Computed values

crystal  symmetry  system  method  remark  result
gas-phase dissociative electron attachment e⁻ + GaMe2(NCO) → GaMe(NCO)⁻ + CH3  -  -  CCSD(T)//ωB97X-D3(BJ)  not checked against measurements  thermochemical threshold energy at 0 K 1.23 eV
Al(C2H5)2(dmap) adsorbed on Al-terminated θ-CuAl2(001)  -  dmap: 1-dimethylamino-2-propoxide  detailed balance with unit sticking on rev-vdW-DF2  this method missed its lab check on binding energies  log10 of the desorption rate constant in s⁻¹ (200 °C) 0.4; log10 of the desorption rate constant in s⁻¹ (300 °C) 3.6; log10 of the desorption rate constant in s⁻¹ (400 °C) 5.8
Ru(0001)-(2×2) with 0.25 ML of O in hcp sites  -  C atom (in CH3O3S; bonded to 3 H and S) of reacted MeSO3H (split into CH3O3S (on Ru) and H (on O)), adsorption density 0.99 nm⁻²  r²SCAN on r²SCAN+rVV10 geometries  other products may be lower; the hole is probably overscreened in this small cell  Bader charge of C (with the core hole, counting its charge) -1.19 e; adsorbate's gain of Bader electrons with the core hole (which overstates the charge transfer) 0.44
SiF2 adsorbed on Mo(110)  -  -  RPBE//rev-vdW-DF2  the same calculation in rev-vdW-DF2 missed its lab check  adsorption energy (negative if bound) -1.92 eV; formation energy (against HF(g), SiH4(g) and H2(g)) -2.81 eV
c-BN  -  Sb dopant on a B site (Sb_B), atoms exchanged with reservoirs of the pure elements  rev-vdW-DF2 with HSE06 band edges  not converged with the cell's size; an unsure finite-size correction; not checked against measurements  formation energy with Fermi level in mid gap 14.08 eV; most stable charge with Fermi level in mid gap 2 e
NiAl(110) (clean surface)  -  C atom (in C4F4; bonded to 2 C, and to Ni and Al of the surface) of reacted hexafluorobutadiene (split into 2 × F (on Al) and C4F4 (on Al and Ni)), adsorption density 1.08 nm⁻²  PBEsol ΔSCF on r²SCAN+rVV10 geometries  not checked against measurements; other products may be lower  core-level C 1s binding-energy shift (relative to C bonded to 2 C and F in gaseous C4F6, after adding the adsorbate-free surface's work function) -4.96 eV
α-cristobalite SiO2(101) surface with a single-silanol density of 4.9 nm⁻²  -  reaction O-H* + MoO2Cl2 → O-MoO2Cl* + HCl at a full inhibitor layer of (dimethylamino)trimethylsilane (bound by SiMe3(NMe2) + H* → SiC3H9* + C2H7N; 2.5 per nm²), 1.63 nm² surface unit cell  rev-vdW-DF2//r²SCAN+rVV10  not checked against measurements  transition-state energy (relative to the separated reactants) 0.75 eV; activation barrier (from the adsorbed state) 1.05 eV; reaction energy (from the separated reactants to the adsorbed products) 0.30 eV; reaction energy (from the separated reactants to the separated products) 0.22 eV
silver self-diffusion along the Σ9 (221) symmetric grain boundary ([1-10] tilt axis) in fcc silver  -  -  DFT (PBEsol)  the same calculation in r2SCAN missed its lab check  formation energy of the Ag vacancy 0.60 eV; formation energy of the Ag self-interstitial 0.93 eV
reduced-density amorphous InGaZnO4 (ρ = 4.75 g cm⁻³)  -  In atom (with a share of the trapped electrons; neighbours O at 2.14, 2.18, 2.19 and 2.19 Å; nearest metal Ga at 2.64 Å; 2.55 Å from the defect) at an O vacancy holding one H (charge -1; as H on metal; the missing O was bonded to 1 In, 1 Ga and 2 Zn; nearest metals Zn at 1.7 Å, Ga at 2.0 Å, Zn at 2.3 Å, In at 2.5 Å and Zn at 3.2 Å)  r2SCAN meta-GGA  such values missed their lab check, which had only other elements; a learned potential made the glass; it may ionize in a larger cell; metals trap two of the electrons, and in HSE06 such forms are almost never as stable as charge +1  quadrupole coupling C_Q of ¹¹⁵In -226 MHz; field-gradient asymmetry η 0.53
oxygen vacancy near the a-SiO2/a-InGaZnO4 interface (model 2)  -  5.4 Å into the amorphous SiO2 from interface 1, total charge 0, reaction: Si-Si + a free H atom → Si• + H-Si, or a bridge of H  r2SCAN meta-GGA  one path at one site in one model; a doubtful saddle; no saddle lies above both ends; not checked against measurements  reverse barrier 1.10 eV
interstitial hydrogen in amorphous indium gallium zinc oxide (In:Ga:Zn = 1:1:2)  -  charge state +1, H forms a hydroxyl on an O with one Ga (1.94 Å) and two Zn neighbours (2.05, 2.21 Å), nearest other O 1.76 Å from H  r2SCAN meta-GGA  a learned potential made the glass; this method's wavenumbers just missed their lab check  harmonic O-H stretch wavenumber 3084 cm-1; O-H bond length 0.998 Å; Bader charge of H 0.62 e
additional rubidium atom in the amorphous InGaZnO4 matrix  -  charge state +1, ground-state site in each structural model, averaged over models  r2SCAN meta-GGA  this method missed its lab check; a learned potential made the glass  distance from Rb to its nearest atom 2.58 Å
O dangling bond (backed by one Si) near the interface of SiO2 on Si(001) under 1.5% biaxial compression  -  a-SiO2 side of interface 1, d = 5.4 Å  HSE06 hybrid DFT  one site in one model; this method missed its lab check  isotropic O-17 hyperfine coupling of the atom with the most spin (charge state 0) -35.5 MHz
noncentrosymmetric orthorhombic Pca2₁ polymorph of HfO2  -  (111) film, ε_biax = +2%, homogeneous ferroelectric switching with a tetragonal intermediate structure  r²SCAN+rVV10  not checked against measurements; the tetragonal structure is no minimum here, so the path may pass by others  switching barrier 68.7 meV per formula unit; spontaneous polarization (half the charge switched along c) 48.6 μC/cm²; spontaneous polarization (normal to the film) 27.7 μC/cm²
gas-phase reaction InH2(OEt) → InH2(OH) + C2H4  -  -  transition-state theory on CCSD(T)//PBE0-D3(BJ)  not checked against measurements  log10 of the high-pressure rate constant in s⁻¹ (200 °C) -15.0; log10 of the high-pressure rate constant in s⁻¹ (300 °C) -10.0; log10 of the high-pressure rate constant in s⁻¹ (400 °C) -6.5
AlN  P6_3mc  wurtzite, uniaxial tension along [2-1-13], all other stress components relaxed  r2SCAN meta-GGA  -  strain energy (at 1% tensile strain) 1.0 meV/atom; strain energy (at 2.5% tensile strain) 6.3 meV/atom; strain energy (at 5% tensile strain) 24.6 meV/atom; strain energy (at 7.5% tensile strain) 54.0 meV/atom; strain energy (at 10% tensile strain) 93.1 meV/atom; strain energy (at 12.5% tensile strain) 140.8 meV/atom